Computed values

alpha-quartz SiO2 [P3221], P on Si's site next to a vacancy of O, charge 0, spin 1/2, about C1 symmetry, nucleus: O with 1 P at 1.60 Å and 1 Si at 1.63 Å, 3.43 Å from the atom with the most spin by r2SCAN on HSE06 geometries → quadrupolar coupling constant χ of oxygen-17 -7.40 MHz, spin-up minus spin-down electron count in the atom's Voronoi cell 0.021 electrons
monoclinic HfO2 [P21/c, #14], N_i-N_i associate, charge +1, spin 1/2, about C1 symmetry, nucleus: O with 1 N at 1.38 Å and 3 Hf at 2.12 to 2.52 Å, 1.38 Å from the atom with the most spin by r2SCAN on HSE06 geometries (remark: this charge is never the stable one) → quadrupolar coupling constant χ of oxygen-17 -12.3 MHz, spin-up minus spin-down electron count in the atom's Voronoi cell 0.114 electrons